Computed values

r²SCAN on HSE06 geometries run on zinc-blende gallium phosphide, defect pair of a H interstitial and a P vacancy, charge +1, spin 1/2, about Cs symmetry, nucleus: H with 1 Ga at 1.60 Å, part of the defect, 2.79 Å from the atom with the most spin (remark: this charge is never the stable one) finished: ¹H isotropic hyperfine coupling constant = 46.8 MHz, electron–nuclear dipolar coupling A_dip of ¹H (A∥ = A_iso + 2A_dip) = 5.70 MHz, local spin population from Voronoi analysis = 0.107 electrons
PBEsol on HSE06 geometries run on HfO2 (Pca21), F on O's site next to interstitial H, charge -1, spin 1/2, on the O site with 3 Hf at a mean 2.10 Å, about C1 symmetry, nucleus: H with 3 Hf at 1.98 to 2.19 Å, 1 F at 2.09 Å and 1 O at 2.22 Å, part of the defect, 1.98 Å from the atom with the most spin (remark: this charge is never the stable one; the electron may be partly the host's own) finished: ¹H isotropic hyperfine coupling constant = -15.2 MHz, electron–nuclear dipolar coupling A_dip of ¹H (A∥ = A_iso + 2A_dip) = 5.18 MHz, local spin population from Voronoi analysis = 0.075 electrons
PBEsol on HSE06 geometries run on ordered Hf0.5Zr0.5O2 (#7), defect pair of a H interstitial and a Si atom occupying a Hf lattice site, polar orthorhombic phase, Hf and Zr in alternate (001) planes, charge 0, spin 1/2, about C1 symmetry, nucleus: H with 1 O at 1.00 Å, part of the defect, 1.89 Å from the atom with the most spin (remark: this charge is never the stable one) finished: ¹H isotropic hyperfine coupling constant = 17.9 MHz, electron–nuclear dipolar coupling A_dip of ¹H (A∥ = A_iso + 2A_dip) = 31.8 MHz, local spin population from Voronoi analysis = 0.209 electrons
r²SCAN on HSE06 geometries run on HfSiO4 (I41/amd), Y on Hf's site next to interstitial H, charge +1, spin 1/2, about C1 symmetry, nucleus: H with 1 O at 0.99 Å and 1 Y at 2.62 Å, part of the defect, 2.61 Å from the atom with the most spin finished: ¹H isotropic hyperfine coupling constant = 0.14 MHz, electron–nuclear dipolar coupling A_dip of ¹H (A∥ = A_iso + 2A_dip) = 2.17 MHz, local spin population from Voronoi analysis = 0.001 electrons
PBEsol on HSE06 geometries run on m-zirconia, defect pair of a H interstitial and a La atom occupying a Zr lattice site, charge -1, spin 1/2, about C1 symmetry, nucleus: H with 1 O at 0.98 Å and 2 Zr at 2.37 to 2.49 Å, part of the defect, 2.37 Å from the atom with the most spin (remark: this charge is never the stable one) finished: ¹H isotropic hyperfine coupling constant = 19.3 MHz, electron–nuclear dipolar coupling A_dip of ¹H (A∥ = A_iso + 2A_dip) = 2.12 MHz, local spin population from Voronoi analysis = 0.017 electrons